Computed values

Y2Zr [C2/m] was studied in r2SCAN meta-GGA, where its resistivity times mean free path along worst axis equals 88.6 ×10⁻¹⁶ Ω m².

Zr$_8$O$_2$N$_3$ [C2/m, monoclinic] was studied in r2SCAN meta-GGA, where its resistivity times mean free path along worst axis equals 28.5 ×10⁻¹⁶ Ω m².